BiCaBaSbO6 (R3) by DFT-PBEsol -> ε_∞ (isotropic average) 5.301, n_∞ (orientational average) 2.302, birefringence (n_e − n_o) -0.101
BaHgSe2 (Amm2), +1% uniaxial strain along [100] by DFT-PBEsol (remark: doubtful) -> ε_∞ (isotropic average) 8.353, n_∞ (orientational average) 2.890
Li2RbSb (Fm-3m) by AK13 -> ε_∞ (isotropic average) 6.500, n_∞ (orientational average) 2.550, birefringence (n_e − n_o) 0.000
LiYS2 (I41/amd) by DFT (r2SCAN) -> ε_∞ (isotropic average) 5.440, n_∞ (orientational average) 2.332, birefringence (n_e − n_o) -0.046
Mg3ZnCl8 (C2) by DFT (r2SCAN) (remark: doubtful: it relaxed to a cell whose proportions differ from the given one's by over 8%) -> ε_∞ (isotropic average) 2.427, n_∞ (orientational average) 1.558
ZrHfLa2O7 (Cm) by DFT (r2SCAN) -> ε_∞ (isotropic average) 3.547, n_∞ (orientational average) 1.883
Ca3AlGaAs4 (C2) by DFT-PBEsol (remark: doubtful) -> ε_∞ (isotropic average) 11.00, n_∞ (orientational average) 3.316
Sn3CdZnO8 (Cm), +0.5% uniaxial strain along [010] by DFT-PBEsol (remark: doubtful) -> ε_∞ (isotropic average) 4.471, n_∞ (orientational average) 2.115
Sc2Se3 (Fddd) by DFT (r2SCAN) (remark: doubtful) -> ε_∞ (isotropic average) 8.378, n_∞ (orientational average) 2.894
AuKCl2 (C2/m) by DFT-PBEsol -> ε_∞ (isotropic average) 2.437, n_∞ (orientational average) 1.561
GaInMg4As2N8 (Pm) by r²SCAN+D3(BJ)-ATM -> ε_∞ (isotropic average) 4.847, n_∞ (orientational average) 2.201
Au2MgSiSe4 (Pmn21) by SOGGA11 -> ε_∞ (isotropic average) 7.184, n_∞ (orientational average) 2.680
K3ClBr2 (P-3m1), at 1 GPa by DFT (LDA) -> ε_∞ (isotropic average) 2.616, n_∞ (orientational average) 1.617, birefringence (n_e − n_o) -0.002
MgNaCsO2 (C2/c) by DFT (r2SCAN) -> ε_∞ (isotropic average) 3.174, n_∞ (orientational average) 1.782
MgCd2S2Te (Imm2) by DFT-PBEsol (remark: doubtful) -> ε_∞ (isotropic average) 6.238, n_∞ (orientational average) 2.498
Ba2H2AtCl (P4mm) by DFT-PBEsol -> ε_∞ (isotropic average) 4.283, n_∞ (orientational average) 2.070, birefringence (n_e − n_o) -0.038